Computed values

At the transition-state theory on r2SCAN+rVV10 level, tetrakis(dimethylamido)molybdenum adsorbed on a full inhibitor layer of aniline (bound by aniline → C6H6N* + ½ H2; 2.6 per nm²), less one molecule per cell, on bare (110) face of molybdenum (surface cell area 1.54 nm², p = 10 Pa) (remark: not checked against measurements; its electronic state is in doubt; with estimated vibrations) shows a log10 of the equilibrium fractional coverage by the intact molecule, ignoring reactions (250 °C) of -5.8.
According to harmonic transition-state theory on r2SCAN+rVV10//rev-vdW-DF2, the reaction hfac* → CF2C(O)CHC(CF3)O* + F* on Al-terminated θ-CuAl2(001) (hfac: hexafluoroacetylacetonate) (remark: the same calculation in rev-vdW-DF2 missed its lab check on barriers) has a log10 of the backward rate constant in s⁻¹ (300 °C, per site at unit coverages) of -5.6.
At the r2SCAN on HSE06 geometries level, a N-on-Si antisite defect in β-trisilicon tetranitride (charge +2, spin 1/2, about Cs symmetry, nucleus: Si with 4 N at 1.72 to 1.73 Å, 1.72 Å from the atom with the most spin, the higher in isotropic coupling's size of 2 such) shows a net spin on the atom (in its Voronoi cell) of 0.004 electrons.
At the scalar-relativistic r2SCAN level, an isolated neutral Cu–Pd atom pair (most stable electronic state found, E = 0 for the dissociated atoms) (remark: not checked against measurements) shows an interaction energy (1.3 Å apart) of 31.79 eV, an interaction energy (1.4 Å apart) of 19.01 eV, an interaction energy (1.5 Å apart) of 10.87 eV, an interaction energy (1.6 Å apart) of 5.727 eV, an interaction energy (1.8 Å apart) of 0.491 eV and an interaction energy (2 Å apart) of -1.409 eV.
At the detailed balance with unit sticking on r2SCAN+rVV10//rev-vdW-DF2 level, W(110) with adsorbed WOF₄ (remark: the same calculation in rev-vdW-DF2 missed its lab check on binding energies) shows a log10 of the desorption rate constant in s⁻¹ (200 °C) of -18.1, a log10 of the desorption rate constant in s⁻¹ (300 °C) of -12.0 and a log10 of the desorption rate constant in s⁻¹ (400 °C) of -7.7.
According to PBEsol ΔSCF on r2SCAN+rVV10 geometries, a surface Al atom (bonded to 4 O; 2.4 Å below the adsorbate-free surface's top heavy atom) beside reacted SiCl4 (split into Cl2Si (on O) and 2 × Cl (on Al)) on clean amorphous Al₂O₃ (coverage 0.90 × 10¹⁴ cm⁻²) (remark: its lab check passed, but had no case like this; one small patch, and a learned potential made the glass; its calibration, in a metal, may not carry over; other products may be lower) has a core-level Al 2p3/2 binding energy (from the vacuum level of the adsorbate-free surface, calibrated to one measured line) of 80.37 eV.
At the r²SCAN level, Au impurity at the coincidence interface of (111)-oriented Cu and (0001)-oriented Ru (interfacial solute density of one atom per 0.72 nm², 13:12 surface cells in coincidence at 16.1°, ruthenium layer strained by -2.7% and -2.7%) (remark: not checked against measurements; an idealized interface, with no sites tried inside the Ru) shows a segregation energy from a substitutional site in bulk Cu (negative if bound) (most stable site) of -0.01 eV.
At the ωB97M-V/SMD//B3LYP-D4 level, the aqueous cleavage of the Si-Si bond of SiH(OH)-SiH2 in the ring SiH(OH)(SiH2)4 (a cluster model of amorphous silicon) by F⁻ (3 further explicit waters, etchant at 1 mol/L, associative path) (remark: this method missed its lab check) shows a Gibbs energy of the reactant complex relative to the separated reactants (25 °C) of 20.8 kJ/mol, a Gibbs energy of the first transition state relative to the separated reactants (Si-F forms, 25 °C) of 30.7 kJ/mol, a Gibbs energy of the first intermediate relative to the separated reactants (adduct, 25 °C) of 27.0 kJ/mol, a Gibbs energy of the second transition state relative to the separated reactants (Si-Si breaks, 25 °C) of 36.4 kJ/mol, a Gibbs energy of the second intermediate relative to the separated reactants (with the bond broken and a new group on the center, 25 °C) of 25.0 kJ/mol and a Gibbs energy of the third transition state relative to the separated reactants (H transfer, 25 °C) of 28.7 kJ/mol.